{"formula": "orthorhombic GaCrF5", "sg": "Immm", "case": "under biaxial strain of +4.5% in the (010) plane, other dimensions fixed", "xc": "PBEsol", "average nearest-neighbour interatomic distance [Å]": 1.943, "minimum distance from Ga to its nearest neighbors [Å]": 1.887, "maximum distance from Ga to its first-shell neighbors [Å]": 1.988}
{"formula": "monoclinic HfTi5CN5", "sg": "Cm", "case": "+1% uniaxial strain parallel to [100]", "xc": "GFN1-xTB (tight binding)", "volume [A^3/atom]": 10}